PBE+rVV10L run on tetragonal lanthanum dicarbide finished: electronic DOS in a window of about ±0.2 eV centered on the Fermi energy = 0.334 states/eV per atom, mean carrier speed at the Fermi energy = 7.357 10⁵ m/s
GGA-PBEsol run on Heusler FeCo2Ge(110) surface, 4.0 Å thick layer (remark: doubtful) finished: electronic DOS in a window of about ±0.2 eV centered on the Fermi energy = 0.910 states/eV per atom
vdW-DF run on SnGe3 (space group C2/m) (remark: doubtful) finished: electronic DOS in a window of about ±0.2 eV centered on the Fermi energy = 0.043 states/eV per atom
DFT-LDA run on Al3 Li1, (100) film, around 10 Å in thickness finished: electronic DOS in a window of about ±0.2 eV centered on the Fermi energy = 0.391 states/eV per atom
GGA-PBE run on tetragonal FeF2 (iron(II) fluoride) (space group P42/mnm), (001) face, 4.2 Å thick layer (remark: not the ground state) finished: electronic DOS in a window of about ±0.2 eV centered on the Fermi energy = 0.711 states/eV per atom, spin polarization near the Fermi level = -100 %, largest atomic spin magnetic moment = 3.783 μB
GGA-PBE run on rhombohedral Au1 In4 Ir1(11-20) surface (space group R-3m), 6.9 Å thick layer finished: electronic DOS in a window of about ±0.2 eV centered on the Fermi energy = 0.564 states/eV per atom
DFT-LDA run on CrWB2 (space group Amm2), (010) surface, 7.6 Å film (remark: doubtful) finished: electronic DOS in a window of about ±0.2 eV centered on the Fermi energy = 0.720 states/eV per atom
revPBE run on CoNiGeSi (space group P21), (100) surface, 13.5 Å film finished: electronic DOS in a window of about ±0.2 eV centered on the Fermi energy = 0.529 states/eV per atom
DFT-LDA run on Rh (rhodium), (110) face, 6.7 Å thick layer finished: electronic DOS in a window of about ±0.2 eV centered on the Fermi energy = 1.829 states/eV per atom
revPBE+D3(BJ) run on beta-brass (CuZn) (space group Pm-3m), (110) surface, 14.7 Å film finished: electronic DOS in a window of about ±0.2 eV centered on the Fermi energy = 0.307 states/eV per atom
GGA-PBE run on bcc vanadium finished: electronic DOS in a window of about ±0.2 eV centered on the Fermi energy = 1.795 states/eV per atom, mean carrier speed at the Fermi energy = 3.904 10⁵ m/s
GGA-PBEsol run on hexagonal MnBi (manganese bismuth) (space group P63/mmc), (10-10) face, 14.6 Å thick layer finished: electronic DOS in a window of about ±0.2 eV centered on the Fermi energy = 0.549 states/eV per atom, largest atomic spin magnetic moment = 3.410 μB